Calculated properties

PBEsol run on tetragonal Ag₈P (I4/mmm, No. 139) finished: C33 = 139.2 GPa, C44 = 45.71 GPa, ν_VRH = 0.390, longitudinal sound speed in the polycrystalline material = 3.958 km s⁻¹, polycrystalline shear wave velocity = 1.683 km s⁻¹, θD from elastic constants = 222.7 K
PBEsol run on (0 0 1) tetragonal TaBa₂O₄ surface (I4/mmm, No. 139), 13.3 Å slab finished: computed energy gap = 0.0 eV
PBEsol run on Au8CuGe2 (C2/m), neutral N interstitial, 33-atom cell, from the pure elements (remark: doubtful: the cell, or its vacuum, may be too small for this result) finished: E_form = 2.2 eV
PBEsol run on tetragonal RbCl₂F (P4/mmm, No. 123), neutral missing chlorine atom (v(Cl)), 32-atom cell, μi = μi(pure element) finished: E_form = 1.3 eV
SCAN run on tetragonal ordered Sn₀.₅Ge₀.₅Pb₃ (P4̄2m, No. 111) finished: N(E) within ~0.4 eV of EF = 0.242 states/eV per atom
MS1 run on (0 0 1) monoclinic Cu₄Ag surface (C2/m, No. 12), 4.1 Å slab finished: computed energy gap = 0.0 eV
LDA run on ZnAlGaSiAs4 (I-4) finished: longitudinal sound speed in the polycrystalline material = 5.394 km s⁻¹, polycrystalline shear wave velocity = 3.108 km s⁻¹, θD from elastic constants = 369.2 K
GLLB-SC run on tetragonal ordered SrSe₀.₇₅Te₀.₂₅ (I4/mmm, No. 139) finished: harmonic mean of the directional hole effective masses = 0.511 mₑ
LDA run on SnNi, (11-20) film, roughly 14 Å in thickness, outermost Sn sites occupied by Sb (remark: doubtful) finished: N(E) within ~0.2 eV of EF = 0.632 states/eV per atom
r2SCAN run on triclinic ScK₃H₅F (P1, No. 1) finished: conduction-band effective mass = 1.15 mₑ
WC run on Ca5LaN4 (C2/m) (remark: doubtful: it includes the strain energy of another functional's geometry) finished: E_form = -1.2 eV per atom
HSE06 run on (0 0 1) tetragonal NbScGe surface (P4/nmm, No. 129), 14.8 Å slab finished: N(E) within ~0.2 eV of EF = 0.741 states/eV per atom